DFT results

We ran r²SCAN with HSE06 band edges on a NiAs2 contact on β-Ga2O3(100) (remark: this method failed its lab check) and found that its electron barrier height is 1.51 eV and its hole barrier height is 2.68 eV.
When a W contact on H-terminated diamond(111) is calculated with r²SCAN with HSE06 band edges (remark: this method failed its lab check), the electron barrier height is 4.78 eV and the hole barrier height is 0.52 eV.
When La(111) on Sc2Si2O7(111) (thortveitite structure) is calculated with r²SCAN+rVV10 with HSE06 band edges, the electron barrier height is 1.21 eV.
When a Mg2Au contact on AlN(0001) is calculated with r²SCAN with HSE06 band edges (remark: this method failed its lab check), the electron barrier height is 2.38 eV and the hole barrier height is 3.23 eV.
When Li(110) in contact with KBr(110) is calculated with r²SCAN+rVV10 with HSE06 band edges, the electron barrier height is 0.86 eV.
When a C49-TiSi2 contact on BP(110) is calculated with r²SCAN with HSE06 band edges (remark: this method failed a lab check: a barrier's change between two contacts on one III–V crystal; this method failed a lab check: a barrier's change between two nitrides or other such compounds on Si or Ge), the electron barrier height is 1.17 eV and the hole barrier height is 0.78 eV.
We ran r²SCAN+rVV10 with HSE06 band edges on W(110) in contact with LiTaO3(10−10) and found that its electron barrier height is 1.02 eV.
We ran r²SCAN+rVV10 with HSE06 band edges on a Ti2GaC(0001) contact on YScO3(100) (remark: this method failed a lab check: a barrier's change between two metals on one substrate) and found that its electron barrier height is 1.62 eV and its hole barrier height is 4.68 eV.
When a VN contact on AlGaN2(10-10) is calculated with r²SCAN with HSE06 band edges (remark: this method failed its lab check), the electron barrier height is 1.88 eV and the hole barrier height is 2.30 eV.
When a TiSi2 contact on SiGe(001) is calculated with r²SCAN with HSE06 band edges, the electron barrier height is 0.60 eV and the hole barrier height is 0.44 eV.
When a Sc5Si3 contact on Si(110), with interfacial N is calculated with r²SCAN with HSE06 band edges (remark: this method failed its lab check), the electron barrier height is 0.33 eV and the hole barrier height is 0.79 eV.
We ran r²SCAN+rVV10 with HSE06 band edges on a PdCoO2(0001) contact on ferroelectric orthorhombic ZrO2(210) (remark: this method failed a lab check: a barrier's change between two metals on one substrate) and found that its electron barrier height is 1.88 eV and its hole barrier height is 3.62 eV.